{"formula": "hydroxylated monoclinic HfO2(001), with 7.6 bridging OH per nm², after adsorbing 7.6 HF per nm²", "case": "removal of one surface atom as H2O(g), 1.05 nm² cell", "xc": "HSE06//r2SCAN+rVV10", "remark": "not checked against measurements; a rebuilt layer, which a real surface needn't reach; an upper bound", "energy required for removal at the least strongly held site found, any ligands being taken from the surface [eV]": 0.62}
{"formula": "bare buckled-dimer Si(100), p(2×2) cell, following chlorine adsorption to 13.5 × 10¹⁴ cm⁻²", "case": "removal of one surface atom as SiCl4(g), lateral cell area of 1.18 nm²", "xc": "rev-vdW-DF2//r2SCAN+rVV10", "remark": "not checked against measurements; a rebuilt layer, which a real surface needn't reach; an upper bound", "energy required for removal at the least strongly held site found, any ligands being taken from the surface [eV]": 1.42}
{"formula": "initially unpassivated aluminum (110) surface with oxygen adsorbed to an areal density of 13.3 atoms/nm²", "case": "removal of one surface atom as AlO(g), lateral cell area of 0.90 nm²", "xc": "r2SCAN+rVV10", "remark": "not checked against measurements; a rebuilt layer, which a real surface needn't reach; an upper bound", "energy required for removal at the least strongly held site found, any ligands being taken from the surface [eV]": 7.39}
{"formula": "initially unpassivated copper (110) surface with oxygen adsorbed to an areal density of 11.2 atoms/nm²", "case": "removal of one surface atom as CuO(g), lateral cell area of 0.72 nm²", "xc": "r2SCAN+rVV10", "remark": "not checked against measurements; a rebuilt layer, which a real surface needn't reach; an upper bound; r2SCAN+rVV10's magnetism here may be an artefact", "energy required for removal at the least strongly held site found, any ligands being taken from the surface [eV]": 6.40}
{"formula": "Si0.5Ge0.5(100), with OH on each dimer's Si and H on its Ge, on alternate sides of the row", "case": "removal of one surface atom as Si(g), 1.23 nm² cell", "xc": "rev-vdW-DF2//r2SCAN+rVV10", "remark": "not checked against measurements; an upper bound; one random arrangement of the alloy", "energy required for removal at the least strongly held site found, any ligands being taken from the surface [eV]": 5.86}
{"formula": "initially bare amorphous InGaZnO4, after replacing 3.4 O per nm² by 2 Cl each", "case": "removal of one surface atom as InCl3(g), 1.16 nm² cell", "xc": "RPBE//r2SCAN+rVV10", "remark": "not checked against measurements; a rebuilt layer, which a real surface needn't reach; an upper bound; one patch of a glass that a learned potential made", "energy required for removal at the least strongly held site found, any ligands being taken from the surface [eV]": 1.88}
{"formula": "bare buckled-dimer Ge(100), p(2×2) cell, following bromine adsorption to 6.3 × 10¹⁴ cm⁻²", "case": "removal of one surface atom as GeBr(g), lateral cell area of 1.28 nm²", "xc": "HSE06//r2SCAN+rVV10", "remark": "not checked against measurements; an upper bound", "energy required for removal at the least strongly held site found, any ligands being taken from the surface [eV]": 4.51}
{"formula": "F/NH-terminated β-Si3N4(0001) (6.0 F/nm², 6.0 NH/nm²) after adsorption of 0.7 HF/nm²", "case": "removal of one surface atom as SiF4(g), lateral cell area of 1.50 nm²", "xc": "RPBE//r2SCAN+rVV10", "remark": "not checked against measurements; an upper bound", "energy required for removal at the least strongly held site found, any ligands being taken from the surface [eV]": 3.93}
{"formula": "initially unpassivated platinum (111) surface with oxygen adsorbed to an areal density of 11.2 atoms/nm²", "case": "removal of one surface atom as PtO2(g), lateral cell area of 0.80 nm²", "xc": "r2SCAN+rVV10", "remark": "not checked against measurements; a rebuilt layer, which a real surface needn't reach; an upper bound", "energy required for removal at the least strongly held site found, any ligands being taken from the surface [eV]": 3.87}
{"formula": "initially bare α-quartz SiO2(0001), closed by siloxane bridges, after replacing 3.5 O per nm² by 2 F each", "case": "removal of one surface atom as SiF4(g), 1.44 nm² cell", "xc": "HSE06//r2SCAN+rVV10", "remark": "not checked against measurements; a rebuilt layer, which a real surface needn't reach; an upper bound", "energy required for removal at the least strongly held site found, any ligands being taken from the surface [eV]": 7.20}
{"formula": "initially bare CoSi2(111), ending in a Si-Co-Si trilayer, after adsorbing 8.2 F per nm²", "case": "removal of one surface atom as CoF3(g), lateral cell area of 1.10 nm²", "xc": "r2SCAN+rVV10", "remark": "not checked against measurements; an upper bound", "energy required for removal at the least strongly held site found, any ligands being taken from the surface [eV]": 9.46}
{"formula": "clean NiAl(110) surface after uptake of 13.0 F atoms/nm²", "case": "removal of one surface atom as NiF2(g), lateral cell area of 0.92 nm²", "xc": "r2SCAN+rVV10", "remark": "not checked against measurements; a rebuilt layer, which a real surface needn't reach; an upper bound", "energy required for removal at the least strongly held site found, any ligands being taken from the surface [eV]": 7.35}
{"formula": "initially bare RuAl(110), after adsorbing 16.0 H per nm²", "case": "removal of one surface atom as RuH(g), 1.00 nm² cell", "xc": "r2SCAN+rVV10", "remark": "not checked against measurements; an upper bound; r2SCAN+rVV10's magnetism here may be an artefact", "energy required for removal at the least strongly held site found, any ligands being taken from the surface [eV]": 6.97}